When Ga5NAs3Sb (No. 160) is calculated with BEEF-vdW, the DOS within ~0.2 eV of EF is 0.092 states/eV per atom. When C15H15N3O2 (P-1) (at 1 GPa) is calculated with r²SCAN+D3(BJ), the electron effective mass is 3.22 m_e.